Computed values

LiWCl₆ [R3] was studied in r2SCAN, where its ρ_calc equals 3.35 g cm⁻³, its ΔE vs. competing phases equals 0 meV/atom and its cohesive energy Ec equals 3.47 eV/atom.
rock-salt VN [Fm-3m] was studied in r2SCAN, where its ρ_calc equals 6.05 g cm⁻³, its ΔE vs. competing phases equals 132 meV/atom, its cohesive energy Ec equals 5.95 eV/atom and its electronic density of states at the Fermi level N(EF) equals 0.80 per eV per atom. Experiment gives it a density of 6.102 g/cm³ (NaCl type, X-ray density) and a cohesive energy of 6.24 eV per atom (NaCl type).
HfP [Fm3̄m] was studied in r2SCAN, where its ρ_calc equals 9.76 g cm⁻³, its cohesive energy Ec equals 6.23 eV/atom and its electronic density of states at the Fermi level N(EF) equals 0.402 per eV per atom. As measured, HfP (P63/mmc) has a density of 9.742 g/cm³ (X-ray).
AgBi [Pmma] was studied in r2SCAN+rVV10, where its ρ_calc equals 10.81 g cm⁻³, its ΔE vs. competing phases equals 102 meV/atom, its cohesive energy Ec equals 2.74 eV/atom and its electronic density of states at the Fermi level N(EF) equals 0.38 per eV per atom.